Simulation summary

With HSE06 ΔSCF on r2SCAN geometries, we obtain for an O atom (neighbours In at 2.13 Å (which has 6 O), In at 2.17 Å (6 O), In at 2.26 Å (6 O), In at 2.39 Å (5 O); 3.6 Å from the defect) at interstitial H (charge -1; as H on metal; nearest metals In at 1.9 Å, In at 2.0 Å, Ga at 3.0 Å, In at 3.1 Å and In at 3.4 Å) in non-crystalline In-Ga oxide of metal composition In:Ga = 3:1 (remark: not checked against measurements; a learned potential made the glass; usually not the lowest form at this charge; includes a lasting rearrangement of the glass; without the cell's charged background, about 0.2 eV higher per unit of positive charge) an O 1s XPS binding energy shift vs. the mean over O atoms in the defect-free film of -0.15 eV.